{"formula": "α-cristobalite SiO2(101) with 4.9 single silanols per nm²", "case": "band of the rock of CH3 bonded to C (mixed with the C-C stretch of CH3 bonded to C; 2 modes per cell) at the reacting site before the step O-Ru(EtCp)* + N2H4 → O-Ru(NHNH2)* + EtCpH (earlier: Ru(EtCp)(dmpd) binds at O-H and loses dmpd as Hdmpd; dmpd = 2,4-dimethylpentadienyl), 1.6 nm² cell", "xc": "PBEsol", "remark": "not checked against measurements; another conformer than in r2SCAN+rVV10; rough, from few k-points", "infrared band strength per cell, summed over the two in-plane axes [km/mol]": 2.5}